Calculated properties

| Formula | Method | Band gap at 300 K in r2SCAN [eV] | experimental value |
|---|---|---|---|
| zinc blende BN | r2SCAN meta-GGA | 4.56 | band gap 6.4 eV (zincblende, 300 K, indirect) |